Computed values

r2SCAN meta-GGA predicts that orthorhombic Mo9Se11 (remark: the magnetic order is undecided) has a net magnetic moment μ of 0.00 μB/atom.
the study of a defect (r²SCAN+rVV10, against HSE06's band edges) predicts that Cr incorporated on the Zn sublattice (Cr_Zn) in Cd2ZnTe3 [Cc] has a mid-gap defect formation energy in the most favourable chemical-potential limit of 0.85 eV and an E_form (lowest-energy defect site, midgap EF, growth conditions favouring the defect) of 0.85 eV.